PdAu7 [Fm-3m]; r2SCAN, with independent particles; film's extinction coefficient k at 193 nm: 1.33; film's refractive index n at 193 nm: 1.66; thickness for an optical density of 3 at 193 nm: 81 nm
AlTe [R3m]; HSE06+D3; formation energy: -0.39 eV/atom
Cd3Zn2TeSe4 [C2]; at 0 K, r2SCAN+rVV10; largest clamped Pockels coefficient r: 4.24 pm/V; clamped n³r in the best direction: 75.6 pm/V; largest clamped n³r over the permittivity along the field: 7.51 pm/V
Sc2WC2 [C2/c]; r2SCAN; spin polarisation of the current, negative for the minority spin: 0.00 %; lowest plasma frequency of any direction: 2.79 eV; highest plasma frequency of any direction: 3.43 eV; resistivity times mean free path: 19.6 10⁻¹⁶ Ω m²; resistivity times mean free path, along the best axis: 15.7 10⁻¹⁶ Ω m²; resistivity times mean free path, along the worst axis: 23.5 10⁻¹⁶ Ω m²